(001)-oriented polar orthorhombic Hf0.5Zr0.5O2 (space group Pca2_1) between short-circuited (110)-oriented molybdenum electrodes, 8 cation planes thick, ordered alloy, bcc Mo strained to fit the film, abrupt single-domain model, polarization counted from cubic fluorite, polarized from bottom to top, with one O vacancy between cation planes 1 and 2 from the bottom, on a site that is threefold in the bulk, one per 79 Å², neutral cell
functional: LDA on r2SCAN+rVV10 geometries
remark: not checked against measurements
vacancy formation energy (relative to O2 at 0 K, uncorrected): 5.96 eV

Rh(111)/Pca2_1-Hf0.5Zr0.5O2(111)/Rh(111) junction in short circuit, 6 cation planes thick, ordered alloy, fcc Rh strained to fit the film, abrupt single-domain model, polarization counted from cubic fluorite, polarized from bottom to top, with one O vacancy just under cation plane 2 from the bottom (by its place in the cubic fluorite), on a site that is fourfold in the bulk, one per 45 Å², neutral cell
functional: RPBE on r2SCAN+rVV10 geometries
remark: not checked against measurements; the defect is spread over several sites
vacancy formation energy (relative to O2 at 0 K, uncorrected): 4.12 eV

(001)-oriented polar orthorhombic Hf0.5Zr0.5O2 (space group Pca2_1) between short-circuited titanium-terminated TiN(111) electrodes, 8 cation planes thick, ordered alloy, rock-salt TiN strained to fit the film, abrupt single-domain model, polarization counted from cubic fluorite, polarized from bottom to top, with one O vacancy between cation planes 5 and 6 from the bottom, on a site that is fourfold in the bulk, one per 79 Å², neutral cell
functional: r2SCAN+rVV10
remark: not checked against measurements; the film became distorted at an interface
vacancy formation energy (relative to O2 at 0 K, uncorrected): 6.46 eV
number of electrons that the defect gives the bottom electrode's own atoms (Bader): -0.02
number of electrons that the defect gives the top electrode's own atoms (Bader): 0.00